| crystal | space group | method | maximum long-time d-shell magnetic moment in the paramagnetic phase [μ_B] | max. instantaneous d moment [μ_B] |
|---|---|---|---|---|
| TaMn3S8 | R-3m | PBEsol+DMFT | 2.935 | 3.212 |